Computed values

Carbon at the oxygen position neighboring sulfur at the oxygen position in baddeleyite-type hafnium dioxide (charge +2, on the O site with 3 Hf at 2.04 to 2.14 Å, atom: Hf with 5 O at 2.06 to 2.36 Å, 1 C at 2.16 Å and 1 S at 2.41 Å, 2.2 Å from the defect) was studied in r²SCAN, where its Bader charge of Hf (ground state) equals 2.39 e and its change in the Bader charge of Hf (from the perfect crystal) equals -0.26 e.